{"formula": "SnAl3", "sg": "Cmmm", "xc": "PBEsol", "remark": "without LO-TO splitting", "top zone-centre optical mode [cm^-1]": 254}